DFT results

wurtzite MgSe, substitutional Sb on the Se site (Sb_Se), sublattice concentration 1/24 / AM05 / total spin moment m_s of the cell: 0.997 μB / maximum spin magnetic moment on a single atom: 0.256 μB
BaIrAlO6 (P312), neutral Ba interstitial, 54-atom cell / r2SCAN (remark: doubtful) / total spin moment m_s of the cell: 13.93 μB / maximum spin magnetic moment on a single atom: 1.000 μB
SbSBr (#12), neutral Sb-on-S antisite (Sb_S), calculated in a cell of 36 atoms / r²SCAN+D3(BJ) / total spin moment m_s of the cell: 1 μB / maximum spin magnetic moment on a single atom: 0.229 μB
H4MnO2Cl2 (#12), substitutional S on the Cl site (S_Cl), sublattice concentration 1/8 / PBEsol (remark: not the ground state; doubtful: the cell isn't fully relaxed) / total spin moment m_s of the cell: 19 μB / maximum spin magnetic moment on a single atom: 4.446 μB
MnS2O6F2 (#147), neutral S vacancy (V_S), calculated in a cell of 33 atoms / LDA (remark: doubtful) / total spin moment m_s of the cell: 9 μB / maximum spin magnetic moment on a single atom: 3.382 μB
VNi2Al (Fm-3m), Co substituting for Ni, 1 in 16 / r2SCAN (remark: doubtful) / total spin moment m_s of the cell: 1.417 μB
potassium lithium antimonide (KLi2Sb) (#160), substitutional Sn on the Sb site (Sn_Sb), sublattice concentration 1/8 / PBEsol (remark: doubtful: the moment doesn't fit the electron count, so bands are partly filled on this k-mesh) / total spin moment m_s of the cell: 0.534 μB / maximum spin magnetic moment on a single atom: 0.127 μB
Cd6S2Se3Te (#157), neutral Cd vacancy (V_Cd) (next to 2 S, 1 Se and 1 Te), calculated in a cell of 36 atoms / HSE06 (remark: doubtful) / total spin moment m_s of the cell: 2 μB
Y2Co12P7 (P-6), Ta substituting for Y (15-fold site), 1 in 4 / BEEF-vdW (remark: doubtful: the cells may differ in a second way, such as a distortion that only some of them made, so their differences needn't come from the stated change) / total spin moment m_s of the cell: 11.01 μB
rubidium scandium indium chloride (Rb2ScInCl6) (#148), neutral interstitial H (H_i), calculated in a cell of 30 atoms / r2SCAN / total spin moment m_s of the cell: 1 μB
γ-Li3PS4, substitutional Cl on the S site (Cl_S) (site 1 of 3), sublattice concentration 1/16 / PBEsol / total spin moment m_s of the cell: 1 μB / maximum spin magnetic moment on a single atom: 0.250 μB
Cs3YF6 (P-1), Se substituting for F (site 1 of 3), 1 in 18 / PBEsol / total spin moment m_s of the cell: 1 μB / maximum spin magnetic moment on a single atom: 0.699 μB
delafossite CuInO2 (#166), substitutional Mn on the Cu site (Mn_Cu), sublattice concentration 1/7 / BEEF-vdW (remark: doubtful: the moment doesn't fit the electron count, so bands are partly filled on this k-mesh) / total spin moment m_s of the cell: 4.891 μB / maximum spin magnetic moment on a single atom: 4.208 μB
Ca4Bi2O (I4/mmm), neutral Ca vacancy (10-fold site), 35-atom cell / r2SCAN (remark: doubtful: the moment doesn't fit the electron count, so bands are partly filled on this k-mesh) / total spin moment m_s of the cell: 0.838 μB / maximum spin magnetic moment on a single atom: 0.079 μB
tavorite LiFeSO4F (#2), substitutional Nb on the S site (Nb_S), sublattice concentration 1/4 / r²SCAN+rVV10 (remark: doubtful) / total spin moment m_s of the cell: 0.160 μB / maximum spin magnetic moment on a single atom: 3.687 μB
intermetallic FeIr7 (#139), substitutional Ru on the Fe site (Ru_Fe), sublattice concentration 1/4 / TM (remark: doubtful) / total spin moment m_s of the cell: 3.429 μB
Sr3SSe2 (#71), neutral S vacancy (V_S), calculated in a cell of 30 atoms / PBEsol+D3 / total spin moment m_s of the cell: 0.000 μB / maximum spin magnetic moment on a single atom: 0.000 μB
Ta2Mo2Se5Te3 (#156), neutral Ta-on-Mo antisite (Ta_Mo) (next to 6 Se), calculated in a cell of 36 atoms / r2SCAN (remark: doubtful) / total spin moment m_s of the cell: 4.785 μB
β-MgMoO4, substitutional Pb on the Mo site (Pb_Mo) (site 1 of 2), sublattice concentration 1/4 / r2SCAN / total spin moment m_s of the cell: 2 μB / maximum spin magnetic moment on a single atom: 0.742 μB / median photon energy hν for optical transitions: 7.354 eV
GeSi11 (#146), neutral Si vacancy (V_Si) (site 3 of 7), calculated in a cell of 48 atoms / PBEsol (remark: doubtful) / total spin moment m_s of the cell: 0.243 μB / maximum spin magnetic moment on a single atom: 0.023 μB
nickel oxide (NiO) (#166), substitutional Si on the Ni site (Si_Ni), sublattice concentration 1/14 / PBEsol (remark: doubtful: the moment doesn't fit the electron count, so bands are partly filled on this k-mesh) / total spin moment m_s of the cell: 0.667 μB / maximum spin magnetic moment on a single atom: 1.279 μB
Mn2Cr3AlS8 (R-3m), neutral S interstitial, 28-atom cell / r2SCAN / total spin moment m_s of the cell: 2 μB / maximum spin magnetic moment on a single atom: 4.306 μB
magnesium vanadium oxide (Mg3VO4) (#65), substitutional Ta on the vanadium site (Ta_V), sublattice concentration 1/4 / PBEsol+SOC / total spin moment m_s of the cell: 0.070 μB / maximum spin magnetic moment on a single atom: 2.370 μB / magnitude of the largest atomic orbital magnetic moment: 0.105 μB
lutetium bismuth oxide (LuBiO4) (#15), substitutional N on the O site (N_O) (3-fold site), sublattice concentration 1/16 / PBEsol / total spin moment m_s of the cell: 1 μB / maximum spin magnetic moment on a single atom: 0.681 μB